Calculations on the Hf$_{2}$AgZn$_{2}$ (100) surface (P4/mbm) (10.0 Å thick film) with PBEsol yield a vacuum work function of 3.77 eV. With r²SCAN+D3(BJ), we obtain for the CaZn$_{2}$AlSi (010) surface (Imm2) (12.3 Å thick film) a vacuum work function of 3.83 eV. With HSEsol, we obtain for the (100) surface of In2Sn5 (Immm) (8.4 Å film) a vacuum work function of 4.11 eV. With PBEsol, we obtain for the (11-20) surface of Nb4GaC2P (P-6m2) (8.0 Å film) a vacuum work function of 3.80 eV. Calculations on the Pd$_{3}$In (0001) surface (P6$_{3}$/mmc) (15.9 Å thick film) with HISS yield a vacuum work function of 4.75 eV. Calculations on the Y$_{3}$RuAl$_{3}$Sn$_{2}$ (10-10) surface (P-62m) (6.2 Å thick film) with HSE06 yield a vacuum work function of 3.74 eV. With PBEsol, we obtain for the Pt$_{7}$Pd$_{2}$ (0001) surface (P-31m) (6.8 Å thick film) a vacuum work function of 5.89 eV. With PBEsol, we obtain for the (001) surface of Ni2Cu (I41/amd) (15.7 Å film) a vacuum work function of 4.97 eV. With PBEsol, we obtain for the Zr$_{5}$Rh$_{4}$Cu (110) surface (P4/mmm) (7.0 Å thick film) a vacuum work function of 3.92 eV. Calculations on the BaSrPt$_{2}$Ga$_{2}$ (11-20) surface (P-3m1) (6.5 Å thick film) with r²SCAN+SOC yield a vacuum work function of 2.96 eV. With LDA, we obtain for the (001) surface of C54 TiGe2 (Fddd) (6.5 Å film) a vacuum work function of 4.32 eV. Calculations on Zn substituting for Ag in a sheet of Ag$_{2}$TcBr$_{6}$ (1 in every 8 substituted) with PBEsol yield a vacuum work function of 5.59 eV. With LDA, we obtain for the PtAu$_{3}$ (100) surface (I4/mmm) (4.1 Å thick film) a vacuum work function of 5.87 eV. With HSE06, we obtain for the (10-10) surface of Mg2Cu3P (P63/mmc) (8.6 Å film) (remark: doubtful: the k-mesh, or the interpolation on it, may be too coarse) a vacuum work function of 3.77 eV. Calculations on the (11-20) surface of BaRh2Zn (R3m) (8.7 Å film) with PBEsol yield a vacuum work function of 3.38 eV. With r2SCAN, we obtain for the (100) surface of Ni4ZnAl (C2/m) (3.8 Å film) a vacuum work function of 4.29 eV. Calculations on the (001) surface of TaRh (Pmma) (14.3 Å film) with vdW-DF3-opt2 yield a vacuum work function of 4.79 eV. Calculations on the MnGaB (110) surface (Cmmm) (5.5 Å thick film) with HSEsol (remark: doubtful: the cells may be in different spin or electronic states, so their differences needn't come from the stated change) yield a vacuum work function of 4.61 eV. With r2SCAN, we obtain for the Pb$_{4}$SnSe$_{2}$Te$_{3}$ (010) surface (C2/m) (6.7 Å thick film) (remark: doubtful) a vacuum work function of 4.16 eV. Calculations on the (100) surface of NbCoAl (Pnma) (6.0 Å film) with r2SCAN yield a vacuum work function of 4.36 eV. With TASK, we obtain for the TaNbWRu (110) surface (F-43m) (6.7 Å thick film) a vacuum work function of 4.30 eV. With r²SCAN+D3(BJ), we obtain for Sn substituting for Sb (site 1 of 4) in a sheet of Sb4Se3Te3 (12.5% Sn) (remark: doubtful) a vacuum work function of 5.16 eV. Calculations on the TaNb$_{3}$Ru$_{4}$ (110) surface (P4/mmm) (10.7 Å thick film) with HSE06 yield a vacuum work function of 4.58 eV. Calculations on the BaMgPt$_{2}$Al (100) surface (I-4m2) (4.3 Å thick film) with LDA yield a vacuum work function of 2.23 eV.